Computed values

Within DFT (LDA), ordered Mg0.4Zn0.2Cd0.4O (Cm) is found to have an energy of mixing from Mg2Zn3O5 and Mg2Cd3O5 in the Cm structure of 3.877 meV/atom.